Computed values

Formula	Symmetry	Case	Functional	Remark	Result
(100)-oriented CrB-type NbB surface	Cmcm	film 4.9 angstroms in thickness	r2SCAN	-	electronic density of states near the Fermi level (within about 0.2 eV) 0.641 states/eV per atom
(11-20)-oriented In2AlN3 surface	P-3m1	film 6.3 angstroms in thickness	HISS	-	valence band maximum below the vacuum level 5.2 eV
CaMg5Sn6	-	(010)-oriented film, approximately 14 Å in thickness, {110}-oriented in the parent tetragonal frame, zinc in place of the outermost magnesium	r2SCAN	-	electron work function 4.2 eV
Ba4As2O	I4mm	(100) surface, 7.6 Å film	SCAN+rVV10	-	electron work function 2.6 eV
La8Bi2As3PTe2	C2/m	-	HSE06	-	bulk modulus K 64 GPa
Ga7Te10	R32	Co substituting for Te (site 2 of 5), 1 in 20	r2SCAN	-	length of lattice vector a 14.70 Å; lattice parameter c 17.89 Å; average bond length at the dopant site (2 nearest neighbors) 2.311 Å; relative change in volume per atom 0.658 %
BaLaVO4	Cmcm	-	MACE-MPA-0 (machine-learned potential)	-	volume 15 A^3/atom
Mg2Ac4Ni2O11N	Pm	far pair	BEEF-vdW	doubtful: it includes the strain energy of another functional's geometry	E_int of the pair (< 0 for attraction) -0.128 eV
(11-20)-oriented BaPtTeO6 surface	P312	film 10.5 angstroms in thickness	optPBE-vdW	doubtful: the cells may differ in a second way, such as a distortion that only some of them made, so their differences needn't come from the stated change	valence band maximum below the vacuum level 5.7 eV
LiAg3Cd2Ge2Se6Te2	P1	-	WC	doubtful: it includes the strain energy of another functional's geometry	mixing enthalpy with respect to Cm Li2CdGeSe3Te and Cm Ag2CdGeSe3Te -0.082 meV/atom
Ir3Rh	-	(0001)-oriented film, ~11 Å thick, outermost Ir replaced by Co	PBEsol	-	mean nearest-neighbour distance 2.569 Å; vertical height h between the lowest and highest atoms 8.601 Å; substituent–host nearest-neighbor distance in the film 2.515 Å
In4AlAs5	I-4	(100) surface, 4.7 Å film	PBEsol	doubtful	electron work function 4.3 eV
(11-20)-oriented Mg2Cd3Se3Te2 surface	R3m	film 8.8 angstroms in thickness	HISS	-	conduction band minimum below the vacuum level 3.7 eV
Sc2PdAg	Fm-3m	-	MS-B86bl	-	electronic density of states near the Fermi level (within about 0.4 eV) 0.707 states/eV per atom
Y4Ge2N	I4/mmm	(001) surface, 15.1 Å film	optB88-vdW	-	calculated electronic band gap 0.0 eV
ZnCd2In3P3Se3	Cm	-	LDA	doubtful: it includes the strain energy of another functional's geometry	mixing enthalpy with respect to R3m CdInPSe and R3m ZnInPSe -2.124 meV/atom